Calculated properties

r²SCAN with a full core hole predicts that an O atom (neighbours Ga at 1.85 Å (which has 4 O), Ga at 1.94 Å (4 O), Ga at 2.00 Å (5 O), Zn at 2.13 Å (4 O); 3.28 Å from the defect) at an O vacancy (charge +2; the missing O was bonded to 2 Ga and 1 Zn; nearest metals Ga at 2.7 Å, Ga at 3.2 Å, Ga at 3.3 Å, Zn at 3.4 Å and Ga at 3.5 Å) in a-Ga-Zn-O (cation ratio Ga:Zn = 1:1) (remark: such values missed their lab check; a learned potential made the glass; includes a lasting rearrangement of the glass) has a shift of the onset of the O K-edge absorption (relative to the same atom without the defect) of -0.08 eV and a shift of the centroid of the O K-edge absorption (relative to the same atom without the defect) of 0.52 eV.
r²SCAN with a full core hole gives an O atom (of a hydroxyl; neighbours In at 2.23 Å (which has 5 O), In at 2.23 Å (5 O), In at 2.27 Å (6 O); H at 0.988 Å; 0.99 Å from the defect) at interstitial H (charge +1; as a hydroxyl; nearest metals In at 2.6 Å, In at 2.8 Å, In at 2.9 Å, In at 2.9 Å and In at 3.1 Å) in amorphous In-Zn oxide (In:Zn = 5:1) (remark: such values missed their lab check; a learned potential made the glass) a shift of the onset of the O K-edge absorption (relative to the same atom without the defect) of 2.33 eV and a shift of the centroid of the O K-edge absorption (relative to the same atom without the defect) of 1.01 eV.